Computed values

Task: estimate the DFT-LDA result for Fe3 Ge8 Mn1 (C222) (under uniaxial strain of +1% in the [010] direction).
Answer: total magnetic moment per atom 0.33 Bohr magnetons per atom